Crystal, Space group, Case, Theory, Remark, ΔEf [eV]
Ga6N5As, Cm, "point defect O_{i}^×, 24-atom supercell, referenced to the pure elements", HSE06, doubtful: it includes the strain energy of another functional's geometry, -0.2
NbTi5O12 (niobium titanium oxide), C2/m, "point defect H_{i}^×, 36-atom supercell, referenced to the pure elements", r2SCAN, -, 0.7
MnIn2SnO6 (manganese indium tin oxide), R-3, "point defect Sn_{In}^×, 30-atom supercell, referenced to the pure elements", PBEsol, not the ground state, 0.8
ordered Hf0.25Zr0.75Sb0.5As0.5, P3m1, "point defect V_{Zr}^× (site 3 of 3), 32-atom supercell, referenced to the pure elements", HSE06, doubtful: it includes the strain energy of another functional's geometry, 3.1